Crystal & Symmetry & Case & Functional & Remark & Result \\
\hline
Ag2PtZn & P-6m2 & lattice parameters set to PtAuAg2 values & r2SCAN+SOC & - & DOS near EF (about ±0.2 eV) 0.369 states/eV per atom \\
BeTe2Zn & R3m & +3% (0001) biaxial strain & PET-OMAD-S (machine-learned potential) & - & elastic strain energy 15.08 meV atom⁻¹; mean in-plane stress σ∥ (positive = tensile) 3.048 GPa \\
HfMgN2 & I41/amd & - & DFT (r2SCAN) & - & lattice parameter along the a axis 4.406 Å; unit-cell edge length c 9.119 Å; ρ 8.662 g/cm³; mean nearest-neighbour distance 2.190 Å; shortest bond length from Hf to its first coordination sphere 2.184 Å; d_max from Hf to its first coordination shell 2.205 Å \\
AgCsF6Pb & P312 & - & DFT (PBEsol) & doubtful & static dielectric constant κ 6.4 \\
NiPdSi4 & P4/mmm & - & HSEsol & - & computed band-gap energy 0.00 eV \\
InAsS & P21/m & - & PET-OMat-S (machine-learned potential) & - & B0 23 GPa \\
ordered Sc0.8Ga0.2N & C2/m & - & DFT (LDA) & doubtful: it includes the strain energy of another functional's geometry & E_form -2.13 eV atom⁻¹ \\
CuH3Sr & Cmc21 & - & PET-OMAD-S (machine-learned potential) & - & E_form -0.41 eV atom⁻¹ \\